According to PBEsol on r²SCAN+rVV10 geometries, Ga-doped rutile TiO2 with 2 Ga replacing Ti and 1 O vacancy per 8 formula units (lowest arrangement found, (110) film at +2% biaxial strain, space group P1, the ideal rutile cell's axes a ≤ b) (remark: not checked against measurements; for one orientation of the dopants) has an a-axis Born effective charge averaged over the Ga atoms of 3.16 e, a site-averaged b-axis Born effective charge of gallium of 3.29 e, an avg. Ga Born effective charge (BEC, cc component) of 4.02 e, an a-axis Born effective charge averaged over the Ti atoms of 5.34 e, a site-averaged b-axis Born effective charge of titanium of 5.60 e and an avg. Ti Born effective charge (BEC, cc component) of 6.46 e.